Measurements on Pd (Fm-3m) find a work function of 5.12 eV (given as chemical potential of solid metal).
Q: What does r²SCAN give for the (10-10) facet of hexagonal close-packed palladium (18.8 Å thick film)?
A: The work function is 5.18 eV.

Task: estimate the PBE+D3(BJ) result for NbMoSe4 (Pmma, orthorhombic).
Answer: shear modulus (Hill average) 33.86 GPa, Young's modulus (Hill average) 84.45 GPa and Poisson's ratio (Hill average) 0.247

Task: estimate the MACE-MPA-0 (machine-learned potential) result for Si substituting for As (SiAs) (site 2 of 4) in In5AlP2As4 (Pm, monoclinic) (1 of 8 replaced).
Answer: substitution energy 1.28 eV

Q: What does GGA-PBE give for the (11-20) surface of AgAlTe2 (P3m1) (4.4 Å film) (remark: doubtful: it includes the strain energy of another functional's geometry)?
A: The surface energy is 0.08 J/m².

Q: What does HSE06@PBE give for a 2D sheet of Mo3S4Se2 (Cm, monoclinic) (1L nanosheet)?
A: The ionization potential is 5.80 eV.

Experimentally, ZrN (Fm-3m) has a work function of 3.9 eV.
Q: What does GGA-PBEsol give for the (001) facet of cubic zirconium mononitride (15.9 Å thick film)?
A: The work function is 2.34 eV.

Experimentally, undoped CdS (hexagonal, P63mc) has a band gap of 2.42 eV.
Task: estimate the PBE0@PBE result for Zn substituting for Cd (ZnCd) in rocksalt cadmium sulphide (Fm-3m, cubic) (1 of 16 replaced).
Answer: calculated widest gap near the Fermi level 1.789 eV and calculated gap between filled and empty levels 1.789 eV

When Fe (phase not stated) is measured, the mean surface energy is 1.915 J/m² (at high temperature, in vacuum or inert gas, zero creep).
Q: What does GGA-PBEsol give for the (0001) facet of ε-iron (3.8 Å thick film) (remark: doubtful: it includes the strain energy of another functional's geometry)?
A: The surface energy is 3.19 J/m².